First-principles data

formula & system & functional & remark & result \\
\hline
amorphous In-Ga-Zn oxide (In:Ga:Zn = 2:2:1) & O atom (bonded to 2 In and 1 Ga at 1.84 to 2.13 Å), defect-free, quenched sample 4 & HSE06 on r2SCAN geometries & such values missed their lab check; a learned potential made the glass & ¹⁷O C_Q 4.20 MHz \\
gas-phase reaction Al(N(CH3)2)3 → Al(N(CH3)2) + CH3N(CH3)N(CH3)CH3 & - & ωB97M-V//PBE0-D3(BJ) & not checked against measurements & 298 K enthalpy of reaction 348.7 kJ mol⁻¹ \\
monoclinic (P21/c) HfO2 with Ti on 6.25% of the cation sites & clamped to the polar phase's (001) plane at 0% biaxial strain, in its own lowest orientation, one quasi-random Hf30Ti2O64 cell & r2SCAN+rVV10 & not checked against measurements & pseudocubic short-axis length 4.999 Å; intermediate edge length of the pseudocubic cell 5.222 Å; longest cell edge in the pseudocubic setting 5.228 Å \\
isolated F⁰–Re⁰ atom pair & lowest state found, head-on (180° c.m. scattering), c.m. energies & scalar-relativistic PBE0 & not checked against measurements; lacks spin-orbit coupling, which matters here & minimum interatomic separation R$_{min}$ in a collision at 1 eV 1.446 Å; minimum interatomic separation R$_{min}$ in a collision at 3 eV 1.399 Å; minimum interatomic separation R$_{min}$ in a collision at 10 eV 1.275 Å; minimum interatomic separation R$_{min}$ in a collision at 30 eV 1.108 Å; minimum interatomic separation R$_{min}$ in a collision at 100 eV 0.892 Å \\